When Nb1 S4 Ti1 in #51 is calculated with r²SCAN, the width of the hyperbolic range of photon energy is 0.00 eV, the chroma C* is 4, the lightness L* is 61, the redness a* is -2, the yellowness b* is -4 and the share of sunlight that a flat surface absorbs is 69 %.

We ran HSE06 on Ge1 K2 Se4 Ti1 in #70 and found that its calculated band gap is 2.53 eV.

When S6 Sb2 Sn1 Tl2 in #147 is calculated with r2SCAN, of the electrons alone, at long wavelengths, the birefringence is 0.192 and the refractive index is 2.794.

We ran r²SCAN on Hg2 In1 Mg2 in #107 and found that its density is 8.56 g/cm³, its cohesive energy is 1.49 eV/atom and its states at Fermi level is 0.35 per eV per atom.

We ran a calculation of effective masses (r2SCAN on HSE06's structure, without spin-orbit coupling) on S1 Se1 Th1 in #62 and found that its hole mass in the lightest direction is 0.40 mₑ, its hole mass in the heaviest direction is 1.06 mₑ, its holes' distance to the next band at their edge is 0.14 eV, its electrons' least distance to the next band, among the states near their edge is 0.81 eV and its holes' least distance to the next band, among the states near their edge is 0.07 eV.

When F6 Li1 Pa1 in #225 (gap: own, wavelength: 589, thickness: 500) is calculated with r2SCAN with independent particles and r2SCAN's gap, where absorption reaches 1 per μm (remark: by direct transitions alone, 0.59 eV above the indirect gap), the photon energy at which absorption reaches 1 per μm is 5.53 eV.

We ran r²SCAN on Ag1 Te1 Tl1 in #216 and found that its density is 8.33 g/cm³, its energy above competing phases is 81 meV/atom and its cohesive energy is 2.59 eV/atom.

We ran r²SCAN on Na3 O3 Sb1 in #217 and found that its hole mass in the heaviest direction is 6.62 mₑ, its holes' distance to the next band at their edge is 0.00 eV, its electrons' least distance to the next band, among the states near their edge is 0.00 eV, its holes' least distance to the next band, among the states near their edge is 0.00 eV, its distance from the electrons' edge to the other spin's is 0.00 eV and its distance from the holes' edge to the other spin's is 0.00 eV.

When Se1 Zr2 in #58 is calculated with r²SCAN, the density is 7.14 g/cm³, the energy above competing phases is -14 meV/atom, the cohesive energy is 5.69 eV/atom and the states at Fermi level is 0.60 per eV per atom.

When Pd4 Se1 in #114 is calculated with r2SCAN, from the optical spectrum, the plasma energy of the free electrons is 2.62 eV.

We ran r²SCAN on Ga6 Sc1 Th1 Y1 in #187 and found that its formation energy is -0.67 eV per atom.

We ran the Bethe-Salpeter equation (on r2SCAN's bands) on Ac1 As1 O4 in #88 (gap: HSE06) and found that its binding energy of the lowest singlet exciton by the Bethe-Salpeter equation is 0.618 eV and its height of the lowest singlet exciton above the lowest triplet is 389.5 meV.

We ran GGA-PBEsol on Y1 Zn2 in #227 and found that its net magnetic moment is 0.00 μB per atom.

When Bi2 O6 U1 in #164 is calculated with HSE06, the calculated least direct gap is 3.08 eV.

We ran r2SCAN+rVV10 on Ge1 O2 in #140 and found that its density is 4.35 g/cm³, its energy above competing phases is 385 meV/atom and its cohesive energy is 4.77 eV/atom. As measured, Ge1 O2 (phase not stated) has a density of 4.28 g/cm³. As measured, Ge1 O2 (tetragonal, P42/mnm) has a cohesive energy of 4.9919 eV per atom (0 K).

We ran time-dependent r2SCAN on Al4 B3 Li1 in #164 and found that its main peak of electron energy loss by TDDFT is 17.1 eV.